Simulation summary

C54 TiSi2, dilute Ta impurity; DFT-r2SCAN (remark: it replaces Ti); solution energy at the solubility limit -0.06 eV; relaxation volume ΔV_rel 1.1 Å³ per solute atom